W at the Σ9 (221)[1-10] symmetric tilt grain boundary in bcc Mo, substituting on the most open Mo site, one solute atom per 0.89 nm² by DFT-r2SCAN (remark: this method missed its lab check) -> segregation energy from a substitutional site in bulk Mo (negative if bound) 0.14 eV